When the recoil ejection of HfCl from the surface of OH-covered amorphous HfO2 (6.7 nm⁻²) whose OH was then replaced by Cl at 6.7 nm⁻² (single trajectory, E_recoil = 15.38 eV, HfCl with its bridging ligands kicked collectively along the outward normal, 3 Hf–O + 3 Hf–Cl + 1 Cl–Hf bonds to the surface, Hf depth 3.66 Å below the top atom, cell area 1.19 nm², 0 K) is calculated with r2SCAN molecular dynamics (remark: may be off, as the trajectory didn't conserve energy well; a learned potential made the glass), the angle of departure from the surface normal as the recoiling HfCl4 comes clear is 15 degrees, the in-plane translational energy of HfCl4 on leaving the surface is 0.07 eV, the kinetic energy of HfCl4 in its center-of-mass frame as it clears the surface is 2.00 eV, the kinetic energy Ek of the slab as the HfCl4 comes free of the surface is 3.77 eV and the largest slab-atom displacement at the moment the ejected HfCl4 comes clear is 4.15 angstrom.